1. wurtzite-stannite Cu₂HgSiS₄, Re_Hg center, 1 out of 4: HSE06 unit-cell edge length a 7.516 Å, unit-cell edge length b 6.544 Å, unit-cell parameter c 6.226 Å, average bond length at the dopant site (4 nearest neighbors) 2.351 Å, relative change in volume per atom -2.081 %
2. ordered Cd₀.₄Zn₀.₆S in C2, Al_Zn center (site 2 of 2), 1 out of 9: MACE-MPA-0 (machine-learned potential) substitution energy -0.33 eV
3. xenotime-type dysprosium arsenate(110), 5.0-Å-thick slab: SOGGA CBM depth below vacuum 5.91 eV
4. Ta₅W(010) in Cmmm, 13.9-Å-thick slab: r²SCAN N(E) within ~0.2 eV of EF 1.183 states/eV per atom